We ran DFT-r2SCAN on orthorhombic CrB<sub>4</sub> in #71 and found that its longest distance from B to its first shell of neighbours is 1.855 Å.